Computed values

single Au adatom on clean AlN(10-10); transition-state theory on PBEsol with r2SCAN+rVV10's prefactor (remark: the same calculation in r2SCAN+rVV10 missed its lab check on barriers); site-to-site jump frequency per path along the second-easiest direction at 25 °C 0.47 s⁻¹; site-to-site jump frequency per path along the second-easiest direction at 100 °C 180 s⁻¹; site-to-site jump frequency per path along the second-easiest direction at 250 °C 160000 s⁻¹; site-to-site jump frequency per path along the second-easiest direction at 400 °C 7.1e+06 s⁻¹
single Ag adatom on clean NiSi(010) (Pnma setting with b as the shortest axis); transition-state theory on r2SCAN+rVV10 (remark: this method missed its lab check on barriers; the thin slab distorts; the surface is metastable, as it has a lower form); site-to-site jump frequency per path along the second-easiest direction at 25 °C 0.38 s⁻¹; site-to-site jump frequency per path along the second-easiest direction at 100 °C 140 s⁻¹; site-to-site jump frequency per path along the second-easiest direction at 250 °C 120000 s⁻¹; site-to-site jump frequency per path along the second-easiest direction at 400 °C 5.1e+06 s⁻¹
a single H adatom on bare GaN(10-10); transition-state theory on r2SCAN+rVV10 (remark: this method missed its lab check on barriers); site-to-site jump frequency per path along the second-easiest direction at 25 °C 2.8e-25 s⁻¹; site-to-site jump frequency per path along the second-easiest direction at 100 °C 1.2e-17 s⁻¹; site-to-site jump frequency per path along the second-easiest direction at 250 °C 6e-09 s⁻¹; site-to-site jump frequency per path along the second-easiest direction at 400 °C 0.00044 s⁻¹